First-principles data

| Compound | Symmetry | Case | Method | Remark | Electron affinity (EA) [eV] |
|---|---|---|---|---|---|
| KBiSeTe | R3m | (11-20) surface, 4.4 Å film | r2SCAN meta-GGA | - | 2.56 |
| ScAgF4 | P21/c | (010) surface, 5.2 Å film | DFT-LDA | - | 3.71 |
| (11$\bar{2}$0) Cd$_{4}$ZnSTe$_{4}$ surface | R3m | t$_{film}$ = 8.9 Å | DFT-LDA | - | 4.03 |
| (0 1 0) Cd$_{3}$Se$_{2}$Te surface | Fdd2 | t$_{film}$ = 19.8 Å | DFT (PBEsol) | - | 4.59 |
| (1 1 0) SrCaMgP$_{2}$ surface | Cmc2$_{1}$ | t$_{film}$ = 8.2 Å | TASK | - | 0.55 |
| (0 1 0) Y$_{6}$NiBr$_{10}$ surface | P$\bar{1}$ | t$_{film}$ = 8.1 Å | PBEsol+U | - | 3.46 |
| BaCuAs | P213 | (001) surface, 6.6 Å film | HSEsol | - | 1.89 |
| (1 0 0) Zn$_{4}$STe$_{3}$ surface | I$\bar{4}$2m | t$_{film}$ = 14.7 Å | PBEsol+D3 | - | 3.68 |
| (1 0 0) Pb$_{2}$SeTe surface | Pmn2$_{1}$ | t$_{film}$ = 4.5 Å | WC | - | 3.51 |
| TlCO2H | - | thin (001)-oriented layer, with a thickness of about 9 Å | DFT (PBEsol) | - | 3.27 |
| Cs2VOF5 | I4mm | (100) surface, 9.3 Å film | AM05 | - | 4.60 |
| (1 0 0) ZrSnO$_{4}$ surface | I$\bar{4}$m2 | t$_{film}$ = 9.9 Å | HISS+SOC | - | 3.26 |
| Ga2PSb | P3m1 | (11-20) surface, 4.1 Å film | DFT (PBEsol) | - | 3.84 |
| (0 0 1) RbZnI$_{3}$ surface | C2/m | t$_{film}$ = 17.5 Å | DFT (PBEsol) | - | 2.61 |
| (0 1 0) MgZnSe$_{2}$ surface | Pmc2$_{1}$ | t$_{film}$ = 7.1 Å | PBEsol+D3 | - | 3.63 |
| Al5P2As3 | C2 | (100) surface, 4.4 Å film | DFT-LDA | - | 4.80 |
| (1 0 0) KAuTe$_{2}$ surface | P4/mbm | t$_{film}$ = 4.0 Å | HSE06 hybrid DFT | - | 3.79 |
| Pb3Sn2S4Se | I4mm | (100) surface, 4.2 Å film | optB88-vdW | - | 3.33 |
| Pt4S3Se5 | - | Bi substituting for Pt (site 4 of 4) in a sheet, 8.33% Bi | HISS | doubtful | 4.91 |
| (11$\bar{2}$0) MgCdZnSe$_{3}$ surface | P3m1 | t$_{film}$ = 8.3 Å | DFT-LDA | - | 4.30 |
| (1 0 0) Ba$_{2}$CdP$_{2}$ surface | Cmc2$_{1}$ | t$_{film}$ = 8.9 Å | GAM | - | 2.69 |
| CaSb$_{2}$F$_{12}$ | - | neutral point defect V$_{\mathrm{F}}$ (site 5 of 6) in a sheet, 30-atom supercell | HSE06 hybrid DFT | doubtful | 6.45 |
| ScInN2 | P3m1 | (11-20) surface, 3.6 Å film | DFT (PBEsol) | - | 3.21 |
| (1 0 0) NaAuSe$_{2}$ surface | P2$_{1}$/c | t$_{film}$ = 13.6 Å | DFT (PBEsol) | - | 4.26 |